Mg<sub>3</sub>Hf<sub>2</sub>TiIr<sub>3</sub>Ga<sub>3</sub> [No. 44], biaxially strained by +1.2% in the (001) plane | MS2 | calculated E<sub>g</sub> 1.01 eV
Ge3Si [R3m], +1% biaxial strain in the (0001) plane | MACE-MPA-0 (machine-learned potential) | strain energy per atom 2.301 meV/atom | average in-plane normal stress (+ tensile, − compressive) 1.608 GPa
Ta<sub>4</sub>MoC<sub>4</sub> [No. 87] | HSE06 hybrid DFT | enthalpy of formation -0.69 eV atom⁻¹
Ca<sub>2</sub>PdNiZn [No. 44], external pressure of 5 GPa | r2SCAN meta-GGA | largest Pd–ligand distance in the first coordination shell 2.944 Å | (V − V<sub>0</sub>)/V<sub>0</sub> -6.370 %
Mo<sub>4</sub>CuAl<sub>3</sub> [No. 156], keeping the Ti<sub>4</sub>CuAl<sub>3</sub> lattice | r2SCAN meta-GGA | mean nearest-neighbour (NN) spacing 2.736 Å | avg. NN distance at the Mo site (12 neighbors) 2.851 Å
AgSbS [No. 12] | WC (remark: doubtful: it relaxed to a cell whose proportions differ from the given one's by over 8%) | cell volume per atom 22.6 Å^3/atom
In<sub>2</sub>Ga<sub>2</sub>Te<sub>5</sub>S [No. 8] | MACE-MPA-0+D3(BJ) (machine-learned potential) | cell volume per atom 29.5 Å^3/atom
InBiO<sub>4</sub> [No. 13], (001) plane strained biaxially by +3%, remaining dimensions unchanged | DFT (PBEsol) | lowest zone-center optical phonon frequency (negative if imaginary) 97.88 cm-1